DFT results

With DFT-PBEsol, we obtain for a single Nb adatom at an A step (with a square microfacet) of Ru(0001) a d$_{NN}$(Ru) at the step foot of 2.45 Å, a Bader partial charge at the base of the step of 0.91 e and an absolute value of the Hirshfeld magnetic moment at the step's foot of 0.00 μB.